Relaxed structures from a DFT study of an O vacancy near the interface of SiO2 on the polar faces of Al0.25Ga0.75N

They can include metastable forms and reference structures, such as a clean host or a free molecule. Learned potentials proposed many of the starting structures, and made any amorphous part.

A periodic cell (Al20Ga59H6N75O72Si33, charge +1, net moment 1 μB), relaxed in r2SCAN:
265
Lattice="11.4786 0 0 -0.4415 11.4701 0 0.8757 -0.6175 24.9292" pbc="T T T"
N 8.485 7.175 0.503
N 2.289 8.841 0.458
N 4.614 11.066 0.591
N 9.394 4.158 0.701
N 3.284 5.72 0.737
N 0.15 6.448 0.719
N 5.412 7.934 0.698
N 6.231 4.896 0.763
N 1.87 0.419 0.875
N 10.364 1.134 0.941
N 7.215 1.909 0.881
N 1.024 3.398 0.863
N 10.744 9.566 0.856
N 7.775 10.328 0.851
N 4.123 2.701 0.965
Ga 10.282 7.714 1.239
Ga 4.085 9.304 1.22
Ga 3.735 0.852 1.312
Ga 8.021 5.407 1.265
Ga 1.91 7.035 1.278
Ga 7.209 8.517 1.31
Al 1.043 10.07 1.286
Ga 6.782 0.087 1.351
Ga 9.004 2.394 1.415
Ga 2.776 3.978 1.439
Ga 11.145 4.703 1.351
Al 5.009 6.178 1.388
Al 9.475 10.858 1.444
Al 0.584 1.659 1.465
Ga 5.899 3.173 1.513
N 10.267 7.726 3.224
N 4.097 9.235 3.229
N 1.094 9.993 3.209
N 6.763 0.098 3.31
N 3.717 0.864 3.294
N 0.617 1.653 3.334
N 11.161 4.696 3.303
N 8.027 5.454 3.261
N 4.996 6.226 3.294
N 1.963 7.02 3.271
N 7.149 8.49 3.266
N 9.435 10.802 3.323
N 8.966 2.414 3.366
N 5.899 3.213 3.43
N 2.797 4.004 3.378
Ga 1.943 0.337 3.881
Ga 10.316 1.132 3.932
Ga 9.385 4.218 3.937
Al 6.31 4.986 3.93
Al 3.251 5.756 3.92
Ga 0.156 6.488 3.884
Ga 8.506 7.23 3.896
Al 5.411 7.998 3.871
Al 2.374 8.769 3.887
Ga 10.777 9.507 3.86
Ga 7.647 10.281 3.912
Ga 4.561 11.028 3.919
Ga 7.2 1.881 3.973
Ga 4.11 2.661 3.956
Ga 1.022 3.444 3.958
N 1.932 0.355 5.835
N 6.317 4.987 5.834
N 3.219 5.765 5.83
N 5.398 8.04 5.79
N 2.396 8.751 5.818
N 10.771 9.521 5.813
N 10.31 1.122 5.88
N 7.186 1.853 5.92
N 4.104 2.663 5.906
N 0.985 3.451 5.898
N 9.437 4.222 5.9
N 0.179 6.457 5.87
N 8.514 7.257 5.857
N 7.606 10.32 5.878
N 4.587 11.02 5.894
Al 1.92 7 6.433
Ga 9.419 10.78 6.419
Al 6.749 0.1 6.481
Ga 3.694 0.851 6.49
Ga 0.611 1.63 6.47
Ga 8.973 2.406 6.458
Ga 5.888 3.201 6.491
Ga 2.768 3.97 6.474
Al 11.182 4.705 6.473
Ga 8.072 5.477 6.521
Ga 4.996 6.26 6.506
Ga 10.297 7.753 6.455
Ga 7.16 8.515 6.489
Al 4.126 9.27 6.463
Ga 1.053 10.043 6.453
N 1.923 6.987 8.341
N 6.745 0.131 8.385
N 0.634 1.578 8.438
N 8.973 2.391 8.413
N 2.79 3.927 8.423
N 11.189 4.668 8.376
N 10.272 7.784 8.407
N 4.16 9.255 8.389
N 1.062 10.118 8.416
N 9.419 10.75 8.369
N 3.672 0.901 8.455
N 5.862 3.242 8.457
N 8.035 5.459 8.489
N 5.044 6.258 8.509
N 7.113 8.492 8.462
Ga 10.304 1.078 8.934
Ga 0.117 6.484 8.941
Ga 7.187 1.92 9.023
Al 4.111 2.692 8.951
Ga 9.416 4.186 9.017
Ga 3.255 5.704 9.045
Ga 2.358 8.791 8.957
Ga 7.624 10.292 8.975
Al 1.958 0.378 9.064
Ga 1.024 3.374 9.082
Al 6.31 4.972 9.13
Ga 8.509 7.271 9.093
Ga 10.794 9.546 9.062
Ga 4.559 11.057 9.053
Al 5.401 8.023 9.152
N 4.096 2.759 10.793
N 0.132 6.526 10.866
N 2.307 8.744 10.894
N 7.68 10.356 10.897
N 2.02 0.431 10.983
N 7.26 1.945 11.004
N 9.445 4.111 10.956
N 3.177 5.748 11.041
N 8.526 7.297 11.042
N 10.81 9.677 11.049
N 0.972 3.258 11.06
N 6.316 4.961 11.093
N 5.325 8.107 11.138
N 4.563 11.045 11.076
Al 1.854 7.002 11.207
Ga 9.421 10.966 11.341
Ga 3.829 1.028 11.521
Al 8.968 2.432 11.526
Ga 11.226 4.703 11.513
Ga 6.805 0.141 11.615
Ga 5.81 3.128 11.589
Ga 8.143 5.471 11.638
Ga 2.756 3.916 11.67
Ga 10.315 7.813 11.731
Ga 7.197 8.588 11.679
Al 3.911 9.353 11.67
Al 0.677 1.491 11.806
Ga 4.966 6.25 11.798
Ga 1.136 10.16 11.755
N 10.212 1.271 12.278
O 5.096 1.935 13.023
O 2.659 9.776 13.124
O 0.721 0.225 13.237
H 2.812 3.768 13.187
O 11.435 5.2 13.238
H 10.53 7.926 13.248
O 7.361 0.178 13.329
O 8.712 5.296 13.336
O 7.368 8.976 13.448
O 5.038 6.029 13.615
Si 10.701 0.521 13.861
Si 10.108 5.223 14.134
Si 7.586 10.415 14.132
O 9.241 10.743 14.095
Si 5.231 2.277 14.63
O 3.37 7.742 14.582
O 6.427 3.411 14.682
Si 3.032 9.311 14.683
O 4.394 10.144 14.85
O 10.098 3.807 14.926
Si 4.203 6.39 14.948
O 3.77 2.76 15.121
O 10.838 1.398 15.191
O 3.042 5.28 15.231
O 10.18 6.438 15.213
O 1.174 3.303 15.495
O 5.644 1.051 15.581
O 6.879 10.463 15.594
Si 11.109 2.899 15.784
Si 2.705 3.793 15.769
O 1.944 9.527 15.849
O 7.805 5.559 15.862
Si 5.353 10.941 15.878
Si 7.14 4.059 16.005
O 5.112 6.605 16.311
Si 8.994 6.633 16.281
O 8.699 8.236 16.448
O 8.137 2.965 16.648
O 10.978 9.634 16.626
O 5.92 4.25 17.057
Si 1.012 9.375 17.186
O 10.641 2.98 17.34
Si 9.521 9.361 17.307
O 4.806 10.561 17.339
O 2.879 3.784 17.352
Si 5.61 5.738 17.628
O 8.654 10.709 17.555
O 9.502 6.178 17.743
O 1.103 7.919 17.931
Si 9.115 2.912 17.95
O 1.461 10.527 18.251
O 6.948 6.199 18.471
Si 3.115 4.592 18.717
O 4.383 5.606 18.657
O 8.948 1.545 18.767
O 9.894 8.878 18.812
Si 8.498 0.007 18.878
Si 8.468 5.72 18.904
Si 4.932 10.999 18.899
O 8.666 4.106 18.963
O 1.831 5.53 19
O 6.918 -0.078 19.057
O 4.5 0.877 19.136
Si 1.4 7.058 19.304
Si 1.696 -0.388 19.779
O 3.411 3.411 19.762
O 4.483 9.716 19.801
O 2.098 1.167 19.974
O 2.63 7.805 20.037
Si 3.584 1.842 20.083
Si 9.95 9.806 20.156
O 8.659 10.761 20.2
O 11.202 10.818 20.187
O 8.928 6.408 20.284
O 11.587 6.893 20.291
Si 3.296 9.104 20.735
O 2.175 10.267 20.824
Si 10.181 7.093 21.06
O 9.985 8.685 21.298
O 4.329 1.905 21.512
O 5.787 -0.247 22.078
O 3.657 8.667 22.263
Si 5.243 1.165 22.599
O 10.1 6.45 22.576
O 1.554 7.315 23.248
O 6.154 8.639 23.168
O 5.342 4.18 23.252
O 11.479 4.274 23.299
O 6.443 1.936 23.38
O 10.189 1.915 23.398
O 8.776 4.108 23.399
O 2.747 4.702 23.356
O 7.394 6.254 23.407
O 1.544 0.883 23.505
Ga 6.015 10.379 23.521
O 8.202 -0.56 23.573
O 4.676 6.608 23.551
O 8.738 8.326 23.583
Si 2.698 8.383 23.561
O 10.337 10.348 23.62
O 4.13 0.651 23.743
Ga 7.014 3.717 23.739
Ga 1.185 5.576 23.689
Si 8.953 6.739 23.688
O 1.999 9.865 23.682
Si 10.204 3.461 23.81
Si 6.146 7.238 23.847
Ga 11.277 0.592 23.884
Si 4.198 5.076 23.861
Si 2.713 -0.052 24.041
Si 8.863 9.857 24.004
H 8.053 1.267 24.784
H 1.931 2.772 24.766
H 11.563 9.043 24.764
H 5.093 2.13 24.881

A periodic cell (Al20Ga59H6N75O72Si33, charge +1, net moment 1 μB), relaxed in r2SCAN:
265
Lattice="11.4786 0 0 -0.4415 11.4701 0 0.8757 -0.6175 24.9292" pbc="T T T"
N 8.496 7.168 0.503
N 2.3 8.833 0.459
N 4.627 11.058 0.596
N 9.406 4.149 0.701
N 3.296 5.711 0.736
N 0.162 6.44 0.721
N 5.423 7.928 0.698
N 6.243 4.888 0.761
N 1.882 0.41 0.878
N 10.376 1.126 0.944
N 7.228 1.898 0.882
N 1.035 3.388 0.864
N 10.757 9.559 0.859
N 7.788 10.32 0.856
N 4.136 2.691 0.965
Ga 10.294 7.708 1.241
Ga 4.096 9.296 1.222
Ga 3.748 0.842 1.314
Ga 8.033 5.399 1.263
Ga 1.923 7.027 1.276
Ga 7.222 8.51 1.314
Al 1.055 10.061 1.291
Ga 6.795 0.078 1.358
Ga 9.017 2.386 1.418
Ga 2.788 3.969 1.437
Ga 11.156 4.694 1.351
Al 5.022 6.169 1.386
Al 9.488 10.85 1.449
Al 0.596 1.65 1.469
Ga 5.913 3.164 1.511
N 10.279 7.721 3.227
N 4.111 9.226 3.232
N 1.106 9.983 3.214
N 6.781 0.087 3.316
N 3.731 0.853 3.296
N 0.63 1.642 3.337
N 11.174 4.688 3.302
N 8.041 5.447 3.258
N 5.012 6.218 3.291
N 1.977 7.013 3.27
N 7.165 8.484 3.269
N 9.45 10.795 3.327
N 8.98 2.403 3.368
N 5.915 3.203 3.428
N 2.812 3.995 3.375
Ga 1.955 0.327 3.884
Ga 10.33 1.123 3.942
Ga 9.396 4.209 3.935
Al 6.324 4.976 3.927
Al 3.267 5.748 3.913
Ga 0.169 6.482 3.879
Ga 8.52 7.222 3.898
Al 5.429 7.989 3.87
Al 2.388 8.76 3.888
Ga 10.788 9.501 3.871
Ga 7.667 10.272 3.924
Ga 4.578 11.02 3.921
Ga 7.216 1.871 3.977
Ga 4.126 2.651 3.95
Ga 1.036 3.434 3.955
N 1.945 0.342 5.838
N 6.332 4.976 5.83
N 3.239 5.759 5.822
N 5.421 8.03 5.789
N 2.412 8.741 5.823
N 10.781 9.516 5.828
N 10.326 1.114 5.888
N 7.201 1.841 5.924
N 4.121 2.649 5.897
N 1.001 3.444 5.895
N 9.448 4.214 5.894
N 0.192 6.454 5.863
N 8.53 7.247 5.86
N 7.632 10.311 5.893
N 4.606 11.01 5.896
Al 1.934 6.986 6.424
Al 6.77 0.088 6.488
Ga 3.708 0.841 6.483
Ga 0.626 1.623 6.479
Ga 8.989 2.399 6.468
Ga 5.902 3.19 6.487
Ga 2.79 3.961 6.456
Al 11.192 4.701 6.457
Ga 8.086 5.467 6.52
Ga 5.016 6.251 6.503
Ga 10.311 7.744 6.46
Ga 7.182 8.506 6.498
Al 4.149 9.258 6.456
Ga 1.065 10.033 6.459
Ga 9.439 10.781 6.459
N 1.939 6.964 8.333
N 6.766 0.11 8.395
N 3.682 0.886 8.448
N 0.658 1.578 8.44
N 8.988 2.386 8.411
N 2.821 3.921 8.398
N 11.194 4.674 8.351
N 10.284 7.774 8.417
N 4.189 9.236 8.378
N 1.078 10.097 8.434
N 9.45 10.773 8.416
N 5.873 3.23 8.454
N 8.045 5.448 8.486
N 5.069 6.249 8.507
N 7.142 8.483 8.474
Al 4.123 2.677 8.945
Ga 0.131 6.473 8.942
Ga 2.392 8.761 8.919
Ga 10.328 1.104 8.975
Ga 7.2 1.911 9.011
Ga 1.048 3.399 9.033
Ga 9.43 4.182 9.009
Ga 3.284 5.687 9.033
Ga 7.66 10.281 9
Ga 4.566 11.043 9.038
Al 1.972 0.368 9.057
Al 6.325 4.955 9.136
Ga 8.524 7.248 9.109
Ga 10.797 9.532 9.076
Al 5.429 8.008 9.154
N 4.094 2.729 10.785
N 10.311 1.124 10.938
N 9.452 4.109 10.949
N 0.163 6.501 10.873
N 2.375 8.689 10.859
N 7.693 10.294 10.928
N 2.001 0.392 11.016
N 7.259 1.92 10.996
N 1.007 3.317 10.984
N 3.213 5.724 11.025
N 4.547 11.026 11.045
N 6.322 4.933 11.102
N 8.544 7.25 11.06
N 10.845 9.577 11.092
Al 1.889 6.958 11.189
N 5.351 8.08 11.156
Al 9.017 2.376 11.418
Ga 6.797 0.109 11.541
Ga 3.817 1.008 11.533
Ga 11.231 4.689 11.513
Ga 9.436 10.803 11.501
Al 0.59 1.56 11.564
Ga 5.813 3.095 11.592
Ga 1.201 10.048 11.592
Ga 2.765 3.9 11.66
Ga 8.154 5.421 11.66
Ga 7.217 8.54 11.692
Al 3.951 9.333 11.665
Ga 4.979 6.218 11.81
Ga 10.341 7.737 11.759
O 5.056 1.96 13.036
O 2.652 9.771 13.108
O 11.775 1.017 13.213
H 2.799 3.778 13.178
O 7.074 0.07 13.311
O 11.399 5.145 13.255
H 10.514 7.845 13.28
O 8.687 5.223 13.371
O 7.496 8.96 13.459
O 5.001 6.017 13.633
O 9.132 11.023 13.796
Si 10.401 0.984 14.037
Si 7.5 10.436 14.075
Si 10.084 5.188 14.169
Si 5.185 2.27 14.648
O 3.291 7.707 14.567
O 6.381 3.399 14.746
Si 3.006 9.286 14.673
O 4.401 10.062 14.872
O 10.107 3.818 15.041
Si 4.143 6.368 14.955
O 3.716 2.733 15.142
O 2.99 5.25 15.245
O 10.137 6.431 15.225
O 5.587 1.021 15.576
O 10.665 1.398 15.563
O 6.897 10.489 15.58
O 1.135 3.269 15.661
Si 2.679 3.77 15.823
O 1.913 9.538 15.833
O 7.752 5.578 15.877
Si 5.344 10.919 15.871
Si 11.065 2.951 15.998
Si 7.096 4.076 16.052
O 5.036 6.613 16.325
Si 8.958 6.632 16.3
O 8.681 8.24 16.483
O 10.948 9.646 16.635
O 8.107 3.008 16.724
O 5.885 4.285 17.109
Si 0.989 9.382 17.179
Si 9.499 9.37 17.337
O 4.83 10.549 17.345
O 2.939 3.786 17.393
O 10.587 3.141 17.535
O 8.633 10.723 17.59
Si 5.563 5.779 17.655
O 9.447 6.155 17.764
O 1.081 7.92 17.916
Si 9.039 2.975 18.063
O 1.449 10.527 18.248
O 6.898 6.278 18.481
O 4.36 5.645 18.711
O 8.906 1.572 18.823
Si 3.112 4.606 18.757
O 9.886 8.893 18.838
Si 5.363 -0.468 18.903
Si 8.481 0.023 18.916
Si 8.398 5.769 18.941
O 1.807 5.53 18.997
O 6.903 -0.077 19.096
O 4.49 0.886 19.121
O 8.529 4.151 19.067
Si 1.374 7.06 19.293
Si 1.69 -0.379 19.775
O 3.401 3.427 19.807
O 4.458 9.72 19.798
O 2.099 1.174 19.969
O 2.599 7.811 20.029
Si 3.585 1.848 20.087
Si 9.95 9.829 20.177
O 8.653 10.775 20.232
O 11.192 10.851 20.181
O 8.882 6.483 20.299
O 11.558 6.893 20.273
Si 3.275 9.103 20.731
O 2.156 10.268 20.826
Si 10.169 7.118 21.065
O 10.013 8.712 21.322
O 4.34 1.888 21.51
O 5.799 -0.259 22.082
O 3.651 8.656 22.252
Si 5.255 1.154 22.6
O 10.1 6.451 22.57
O 5.353 4.174 23.248
O 6.155 8.632 23.167
O 11.485 4.273 23.298
O 1.558 7.308 23.252
O 6.454 1.928 23.379
O 10.203 1.908 23.396
O 8.786 4.1 23.398
O 2.757 4.694 23.357
O 7.401 6.246 23.409
O 1.556 0.876 23.508
Ga 6.027 10.371 23.526
O 8.214 -0.568 23.576
O 4.683 6.602 23.552
O 8.741 8.321 23.587
Si 2.704 8.375 23.56
O 10.349 10.34 23.627
O 4.141 0.643 23.744
Ga 7.024 3.709 23.737
Ga 1.196 5.568 23.691
Si 8.958 6.733 23.69
O 2.009 9.858 23.683
Si 10.215 3.454 23.809
Si 6.153 7.231 23.848
Ga 11.289 0.585 23.889
Si 4.208 5.068 23.86
Si 2.724 -0.06 24.044
Si 8.875 9.851 24.009
H 8.068 1.254 24.785
H 1.94 2.76 24.767
H 11.576 9.037 24.767
H 5.105 2.118 24.88

A periodic cell (Al20Ga59H6N75O72Si33), relaxed in r2SCAN:
265
Lattice="11.4786 0 0 -0.4415 11.4701 0 0.8757 -0.6175 24.9292" pbc="T T T"
N 2.261 8.865 0.447
N 8.462 7.203 0.504
N 4.592 11.08 0.58
N 9.363 4.18 0.687
N 6.204 4.921 0.748
N 3.257 5.745 0.722
N 0.12 6.473 0.702
N 5.392 7.956 0.685
N 0.993 3.423 0.848
N 10.719 9.592 0.84
N 7.753 10.344 0.825
N 1.836 0.434 0.864
N 10.336 1.155 0.922
N 7.185 1.928 0.864
N 4.091 2.729 0.955
Ga 10.257 7.743 1.233
Ga 4.058 9.322 1.215
Ga 6.76 0.106 1.341
Ga 3.706 0.874 1.293
Ga 11.113 4.729 1.339
Ga 7.992 5.433 1.255
Ga 1.88 7.06 1.263
Ga 7.183 8.542 1.309
Al 1.013 10.091 1.288
Ga 8.974 2.415 1.398
Ga 2.744 4.008 1.43
Al 4.981 6.204 1.377
Al 9.447 10.881 1.433
Al 0.554 1.683 1.453
Ga 5.87 3.197 1.498
N 7.988 5.494 3.242
N 1.928 7.063 3.248
N 10.231 7.768 3.21
N 4.059 9.269 3.216
N 1.055 10.027 3.201
N 6.728 0.13 3.295
N 3.681 0.895 3.272
N 0.582 1.689 3.317
N 8.93 2.448 3.343
N 11.125 4.738 3.286
N 4.959 6.267 3.277
N 7.11 8.529 3.256
N 9.398 10.838 3.306
N 5.864 3.25 3.41
N 2.763 4.047 3.362
Ga 1.906 0.372 3.874
Ga 10.279 1.169 3.923
Ga 4.073 2.694 3.934
Ga 0.985 3.481 3.941
Ga 9.345 4.255 3.916
Al 6.269 5.025 3.912
Al 3.213 5.804 3.907
Ga 0.123 6.536 3.871
Ga 8.47 7.271 3.884
Al 5.373 8.038 3.871
Al 2.336 8.809 3.884
Ga 10.738 9.548 3.865
Ga 7.614 10.318 3.911
Ga 4.523 11.063 3.913
Ga 7.165 1.917 3.958
N 1.886 0.395 5.819
N 6.264 5.039 5.806
N 3.174 5.834 5.81
N 0.142 6.526 5.843
N 8.468 7.311 5.834
N 5.352 8.094 5.787
N 2.35 8.805 5.808
N 10.723 9.573 5.811
N 10.266 1.174 5.86
N 7.139 1.898 5.899
N 4.057 2.704 5.873
N 0.944 3.506 5.873
N 9.388 4.276 5.868
N 7.567 10.367 5.866
N 4.537 11.062 5.882
Ga 8.929 2.458 6.445
Ga 2.737 4.033 6.434
Al 11.137 4.775 6.424
Al 1.877 7.068 6.443
Ga 9.376 10.838 6.436
Al 6.701 0.141 6.463
Ga 3.642 0.897 6.485
Ga 0.57 1.678 6.458
Ga 5.835 3.252 6.462
Ga 8.018 5.535 6.491
Ga 4.951 6.314 6.507
Ga 10.246 7.805 6.456
Ga 7.118 8.565 6.493
Al 4.07 9.317 6.479
Ga 1.005 10.089 6.47
N 11.137 4.773 8.302
N 6.685 0.172 8.353
N 3.607 0.955 8.441
N 0.595 1.65 8.406
N 8.918 2.46 8.388
N 5.796 3.304 8.416
N 2.772 4.017 8.363
N 7.967 5.526 8.442
N 1.876 7.078 8.355
N 10.205 7.837 8.399
N 4.089 9.305 8.405
N 0.992 10.17 8.425
N 9.371 10.841 8.37
N 4.999 6.321 8.501
N 7.069 8.549 8.458
Ga 10.268 1.157 8.933
Al 4.048 2.754 8.928
Ga 9.371 4.285 8.932
Ga 0.072 6.566 8.948
Ga 7.107 1.971 8.95
Ga 0.994 3.49 8.955
Ga 3.205 5.785 9.05
Ga 7.586 10.356 8.978
Al 1.891 0.425 9.077
Al 6.26 5.024 9.117
Ga 8.45 7.311 9.112
Ga 2.286 8.881 9.056
Ga 10.709 9.603 9.081
Ga 4.498 11.112 9.05
Al 5.353 8.084 9.162
N 4.024 2.812 10.764
N 10.232 1.217 10.886
N 7.176 2 10.918
N 0.968 3.459 10.865
N 9.396 4.213 10.856
N 11.574 6.6 10.874
N 7.593 10.382 10.883
N 1.896 0.501 11.004
N 3.137 5.842 11.042
N 2.213 8.868 11.027
N 10.674 9.641 11.021
N 4.489 11.112 11.039
N 6.271 4.992 11.073
N 8.454 7.289 11.07
N 5.285 8.152 11.139
Al 8.932 2.478 11.16
Al 1.807 7.097 11.261
Ga 11.176 4.777 11.431
Ga 6.731 0.202 11.547
Ga 3.716 1.074 11.493
Al 0.519 1.746 11.458
Ga 9.33 10.902 11.51
Ga 5.744 3.161 11.551
Ga 2.692 3.993 11.633
Ga 8.102 5.458 11.687
Ga 10.25 7.84 11.746
Ga 7.148 8.631 11.663
Al 3.888 9.421 11.73
Ga 4.936 6.292 11.787
Ga 0.871 10.271 11.946
O 5.064 1.943 12.963
O 11.679 1.568 13.13
H 2.739 3.794 13.143
O 11.392 5.005 13.197
O 7.323 0.273 13.253
H 10.433 7.842 13.274
O 3.144 9.725 13.323
O 8.682 4.986 13.353
O 7.525 9.101 13.396
O 5.097 6.007 13.595
O 9.346 11.038 13.585
Si 11.376 0.227 13.972
Si 7.706 10.581 13.991
Si 10.102 4.864 14.129
Si 5.228 2.103 14.59
O 6.434 3.206 14.778
O 10.168 3.393 14.847
O 3.326 7.518 14.753
Si 3.295 9.122 14.826
Si 4.28 6.227 14.972
O 3.778 2.539 15.143
O 3.176 5.063 15.216
O 10.222 6.072 15.228
O 4.776 9.599 15.24
O 5.547 0.758 15.397
O 11.194 0.925 15.463
O 1.234 3.157 15.536
O 7.184 10.62 15.528
Si 11.225 2.56 15.767
Si 2.762 3.614 15.783
O 2.1 9.475 15.887
Si 5.604 10.792 15.925
O 7.875 5.313 15.951
Si 7.182 3.821 16.089
O 5.247 6.394 16.307
Si 9.092 6.384 16.315
O 8.84 8.007 16.474
O 11.041 9.513 16.647
O 8.178 2.715 16.717
O 5.997 4.046 17.174
Si 1.109 9.306 17.173
O 10.714 2.795 17.308
O 2.969 3.666 17.367
Si 9.599 9.166 17.354
O 5.223 10.619 17.466
Si 5.724 5.572 17.657
O 8.632 10.441 17.683
O 9.621 5.982 17.786
Si 9.226 2.71 17.968
O 1.192 7.865 17.962
O 1.537 10.482 18.222
O 7.064 6.021 18.516
Si 3.2 4.518 18.7
O 4.476 5.524 18.668
O 9.143 1.343 18.803
Si 8.583 5.527 18.941
O 10.034 8.709 18.854
Si 8.604 -0.157 19.001
O 8.778 3.91 18.989
O 1.929 5.473 18.966
Si 5.104 10.984 19.029
O 4.597 0.821 19.202
Si 1.494 6.985 19.316
O 7.054 -0.077 19.38
Si 1.778 -0.439 19.742
O 3.475 3.364 19.778
O 4.583 9.654 19.83
O 2.152 1.122 19.933
Si 3.634 1.797 20.091
O 2.712 7.746 20.065
Si 10.095 9.66 20.183
O 11.299 10.724 20.172
O 9.053 6.24 20.314
O 11.704 6.744 20.329
O 8.788 10.578 20.299
Si 3.37 9.061 20.742
O 2.267 10.239 20.793
Si 10.292 6.96 21.085
O 10.162 8.554 21.331
O 4.31 1.891 21.549
O 5.758 -0.257 22.096
O 3.674 8.661 22.294
Si 5.234 1.158 22.623
O 10.14 6.394 22.631
O 6.179 8.641 23.147
O 5.317 4.17 23.25
O 1.533 7.331 23.239
O 11.489 4.242 23.3
O 2.731 4.733 23.337
O 6.439 1.934 23.388
O 10.161 1.919 23.389
O 8.756 4.101 23.376
O 7.404 6.267 23.404
O 1.531 0.905 23.489
O 4.69 6.608 23.533
O 8.767 8.34 23.538
Ga 6.004 10.372 23.527
O 8.187 -0.551 23.552
Si 2.67 8.403 23.56
O 10.325 10.368 23.591
Ga 6.997 3.724 23.733
Ga 1.159 5.588 23.677
Si 8.96 6.756 23.689
O 1.974 9.886 23.651
O 4.118 0.655 23.767
Si 10.185 3.465 23.798
Si 4.183 5.088 23.848
Si 6.149 7.245 23.837
Ga 11.263 0.608 23.868
Si 2.689 -0.038 24.033
Si 8.854 9.871 23.977
H 11.541 9.069 24.748
H 8.02 1.285 24.767
H 1.897 2.8 24.752
H 5.054 2.167 24.872
